Calculated properties

Task: estimate the OFR2 result for a (112̄0) slab of AuIn₄Sb (R3̄m) (9.2 Å film) (remark: doubtful).
Answer: density of states within about 0.2 eV of the Fermi level 0.369 states/eV per atom

Q: What does DFT (r2SCAN) give for LaTi₂Ga₄ (I4/mmm)?
A: The density of states within about 0.2 eV of the Fermi level is 0.768 states/eV per atom.

Task: estimate the optB88-vdW result for ScZr₂In₃ (Cmmm).
Answer: density of states within about 0.2 eV of the Fermi level 0.795 states/eV per atom

Q: What does hybrid DFT (HSE06) give for a (001) slab of Y₆Rh₅Ga (Immm) (21.7 Å film)?
A: The density of states within about 0.2 eV of the Fermi level is 0.484 states/eV per atom.

Q: What does r2SCAN+rVV10 give for a (100) slab of Y₂Cr₂CSi₂ (C2/m) (4.3 Å film)?
A: The density of states within about 0.2 eV of the Fermi level is 0.463 states/eV per atom, the spin polarisation near the Fermi level is 48.67 % and the largest spin moment on one atom is 2.938 μB.

Task: estimate the DFT (PBEsol) result for a (010) slab of Y₂NiGe (P2₁/m) (8.2 Å film).
Answer: density of states within about 0.2 eV of the Fermi level 0.537 states/eV per atom

Q: What does DFT (r2SCAN) give for the (110) surface of FeIr2Rh (Pmm2) (4.3 Å film) (remark: not the ground state)?
A: The density of states within about 0.2 eV of the Fermi level is 1.143 states/eV per atom, the spin polarisation near the Fermi level is 4.39 % and the largest spin moment on one atom is 3.241 μB.

Q: What does DFT (r2SCAN) give for a (001) slab of Hf₂Pd₂Au (Cmcm) (9.7 Å film)?
A: The density of states within about 0.2 eV of the Fermi level is 0.621 states/eV per atom.

Q: What does HISS give for the (001) surface of AuBi (Fddd) (11.6 Å film)?
A: The density of states within about 0.2 eV of the Fermi level is 0.393 states/eV per atom.

Q: What does PBEsol+U give for PrGeSi (Imma)?
A: The density of states within about 0.2 eV of the Fermi level is 0.390 states/eV per atom, the spin polarisation near the Fermi level is 2.32 % and the largest spin moment on one atom is 1.916 μB.

Q: What does DFT (r2SCAN) give for Ti2V3C4 (C2/m)?
A: The density of states within about 0.2 eV of the Fermi level is 0.415 states/eV per atom.

Q: What does HSE12s give for a (001) slab of NiSb₂ (Pa3̄) (12.4 Å film)?
A: The density of states within about 0.2 eV of the Fermi level is 0.278 states/eV per atom.

Q: What does r2SCAN+rVV10 give for a (110) slab of Ti₄MoCo₃ (P4/mmm) (6.4 Å film)?
A: The density of states within about 0.2 eV of the Fermi level is 0.890 states/eV per atom.

Task: estimate the r2SCAN+rVV10 result for a (100) slab of Ti₃Al (Pmmn) (9.2 Å film).
Answer: density of states within about 0.2 eV of the Fermi level 1.157 states/eV per atom

Task: estimate the r2SCAN+SOC result for Pd4BiAs3 (Imm2).
Answer: density of states within about 0.2 eV of the Fermi level 0.419 states/eV per atom

Q: What does DFT (r2SCAN) give for a (110) slab of Fe₃Al₅ (P4/mmm) (6.2 Å film) (remark: doubtful)?
A: The density of states within about 0.2 eV of the Fermi level is 0.405 states/eV per atom, the spin polarisation near the Fermi level is -31.58 % and the largest spin moment on one atom is 2.591 μB.

Q: What does DFT (r2SCAN) give for a (100) slab of V₇Ru (I4/mmm) (6.3 Å film)?
A: The density of states within about 0.2 eV of the Fermi level is 1.298 states/eV per atom.

Task: estimate the HISS result for a (100) film of Co3PtPd2 (about 11 Å thick (on the ordered crystal's own axes)).
Answer: density of states within about 0.2 eV of the Fermi level 0.316 states/eV per atom, spin polarisation near the Fermi level -25.23 % and largest spin moment on one atom 2.496 μB

Q: What does DFT (PBEsol) give for a (100) slab of YMn₂PN (Cmcm) (3.6 Å film) (remark: doubtful)?
A: The density of states within about 0.2 eV of the Fermi level is 0.745 states/eV per atom.

Q: What does DFT (PBEsol) give for a (110) slab of PtSi₂ (Pnnm) (12.3 Å film)?
A: The density of states within about 0.2 eV of the Fermi level is 0.287 states/eV per atom.

Q: What does DFT (PBEsol) give for the (10-11) surface of Mo6Ni7 (R-3m) (8.0 Å film)?
A: The density of states within about 0.2 eV of the Fermi level is 1.314 states/eV per atom.

Task: estimate the DFT (PBEsol) result for a (010) slab of Pd₄Au₃ (Immm) (9.9 Å film).
Answer: density of states within about 0.2 eV of the Fermi level 1.272 states/eV per atom

Task: estimate the SOGGA result for Ti2RuNi2Al5 (P4/mmm).
Answer: density of states within about 0.2 eV of the Fermi level 0.605 states/eV per atom

Task: estimate the DFT (r2SCAN) result for MgPd₄Sn₂ (R3̄m).
Answer: density of states within about 0.2 eV of the Fermi level 0.443 states/eV per atom